Calculated properties

r2SCAN+rVV10 run on bare TiN(100), reaction [C6H6N]* + WCl5 → Cl* + [C6H6N]WCl4 at a full inhibitor layer of aniline (bound by aniline → C6H6N* + ½ H2; 4.5 per nm²), 1.78 nm² cell (remark: not checked against measurements; in the adsorbed product the ligand only bridges to the surface) finished: final-state energy with products adsorbed, relative to reactants at infinite separation = -1.84 eV
rev-vdW-DF2 run on reaction between surface-bound Si2H6 and one fluorine adatom that leaves SiH3SiH2 and HF adsorbed on the Si-terminated (10-11) face of hexagonal MoSi2 (remark: not checked against measurements; a bond is so stretched that an adsorbate may be little more than its pieces) finished: ΔE of reaction with adsorbates at infinite separation = 0.28 eV